[PBEsol on HSE06 geometries] HfO₂/SiO₂/(001) Si heterostructure, model's 2 Si atoms bonded to two Si, one H and one O in the Si in a stack (remark: atoms' shifts narrowly missed their lab check; one small model of the interface; the frozen core made Si's shifts 12% too large in test molecules): mean initial-state Si 2p core-level shift (CLS), referenced to the average BE inside the Si = 0.29 eV, lowest initial-state Si 2p BE shift with respect to the average line position in the Si interior = 0.25 eV, max. initial-state Si 2p BE shift (vs. mean BE in the Si interior) = 0.34 eV